Simulation summary

r²SCAN predicts that a S substitutional on O complexed with an O vacancy (S_O–V_O) in α-quartz SiO2 (space group P3221) (remark: S_O–v_O(+2) has rearranged away from the named sites; S_O–v_O(+2) may not be converged) has an ε(2+/0) − E_v of 1.80 eV.
r2SCAN with HSE06 band edges predicts that a Cl substitutional on O (Cl_O) in tetragonal scheelite BiVO4 (space group I41/a) has an ε(1+/0) − E_v of 2.23 eV and an E_c − ε(1+/0) of 1.06 eV.
r2SCAN+rVV10 with HSE06 band edges predicts that a Fe substitutional on In (Fe_In) in InAlAs2 (space group R3m) has an ε(0/1-) − E_v of 0.82 eV and an E_c − ε(0/1-) of 0.56 eV.
r2SCAN with HSE06 band edges predicts that an O self-interstitial (O_i) in BaCu2O2 (space group I41/amd) (remark: further charges may be stable) has an ε(1-/2-) − E_v of 2.26 eV and an E_c − ε(1-/2-) of 0.32 eV.
DD-RSH-CAM gives a Ge antisite on the Y site (Ge_Y) in pyrochlore Y2Ge2O7 an ε(1+/1-) − E_v of 4.47 eV and an E_c − ε(1+/1-) of 2.08 eV.
r2SCAN with HSE06 band edges predicts that an O vacancy (V_O) in Sn2O(SO4) (space group P-421c) (Wyck. 8e, frac. coords [0.16, 0.72, 0.01]) (remark: further charges may be stable; From another starting structure this defect rearranged the whole cell, so a lower form exists, its energies are upper limits, and its levels may be wrong) has an ε(2+/0) − E_v of 0.75 eV and an E_c − ε(2+/0) of 3.85 eV.
r2SCAN+rVV10 with HSE06 band edges predicts that a F substitutional on S (F_S) in CsKZrS3 (space group C2/c) (Wyck. 4e, frac. coords [0, 0.79, 0.25]) (remark: further charges may be stable) has an ε(1+/0) − E_v of 2.19 eV and an E_c − ε(1+/0) of 0.81 eV.
HSE06 gives a Br substitutional on Te (Br_Te) in InTe (space group R3m) (3a site at (0, 0, 0.28)) an ε(1+/1-) − E_v of 0.77 eV and an E_c − ε(1+/1-) of 0.24 eV.
r2SCAN with HSE06 band edges predicts that a Ca antisite on the Zr site (Ca_Zr) in Ca2HfZrO6 (space group P21/c) (remark: further charges may be stable) has an ε(1-/2-) − E_v of 1.36 eV and an E_c − ε(1-/2-) of 4.49 eV.
DD-RSH-CAM gives a Mg substitutional on In (Mg_In) in InGa7As8 (space group F-43m) an ε(0/1-) − E_v of 0.03 eV and an E_c − ε(0/1-) of 1.16 eV.
r2SCAN+rVV10 with HSE06 band edges predicts that a Nb substitutional on Mo (Nb_Mo) in 3R-MoS2 has an ε(0/1-) − E_v of 0.08 eV and an E_c − ε(0/1-) of 1.34 eV.
HSE06 predicts that a P substitutional on S (P_S) in NbS3 (space group P21/c) (Wyck. 4e, frac. coords [0.13, 0.07, 0.92]) has an ε(1+/0) − E_v of 0.37 eV, an E_c − ε(1+/0) of 0.73 eV, an ε(0/1-) − E_v of 0.88 eV and an E_c − ε(0/1-) of 0.21 eV.
HSE06 gives a S antisite on the Br site (S_Br) in BiCdS2Br (space group C2/m) an ε(3+/1-) − E_v of 0.86 eV and an E_c − ε(3+/1-) of 1.72 eV.
r2SCAN with HSE06 band edges gives a Li substitutional on Zn (Li_Zn) in Zn2SnSiAs4 (space group I-4) (on the 2c site with fractional coordinates (0, 0.5, 0.25)) an ε(0/1-) − E_v of 0.02 eV and an E_c − ε(0/1-) of 1.34 eV.
DD-RSH-CAM predicts that an O vacancy (V_O) in Li4InAsO6 (space group C2) (on the 4c site with fractional coordinates (0.22, 0.15, 0.28)) (remark: further charges may be stable) has an ε(2+/0) − E_v of 4.18 eV, an E_c − ε(2+/0) of 2.55 eV, an ε(0/2-) − E_v of 5.69 eV and an E_c − ε(0/2-) of 1.04 eV.
r2SCAN with HSE06 band edges gives an O self-interstitial (O_i) in brannerite-type ZnV2O6 (space group C2/m) (remark: further charges may be stable) an ε(2+/0) − E_v of 1.38 eV, an E_c − ε(2+/0) of 2.43 eV, an ε(0/2-) − E_v of 2.71 eV and an E_c − ε(0/2-) of 1.11 eV.